Computed values

Compound  Space group  Case  Functional  Remark  Result
amorphous InGaZnO4 quenched at 3 K/ps  -  Ga atom (bonded to 4 O; 2.27 Å from the defect) at interstitial H (charge -1; as a hydroxyl; nearest metals Ga at 2.3 Å, Zn at 2.4 Å, Zn at 2.5 Å, Zn at 2.6 Å and In at 2.6 Å)  LAK on r²SCAN geometries  such values missed their lab check; a learned potential made the glass; it may ionize in a larger cell; metals trap two of the electrons, and in HSE06 such forms are almost never as stable as charge +1  NQCC C_Q for Ga-71 15.3 MHz
HfB2  P6/mmm  Al migration by the vacancy mechanism, on Hf's site, paired with a vacancy of Hf, rich limits set by the pure elements or spontaneous vacancies, ignoring other compounds  r2SCAN meta-GGA  this method missed its lab check; may not be converged with the cell's size; an upper bound; a lower path may be missing; diffusion in real samples may be far faster  activation energy for diffusion including vacancy formation in the hafnium-rich limit 10.02 eV; activation energy for diffusion including vacancy formation in the boron-rich limit 6.81 eV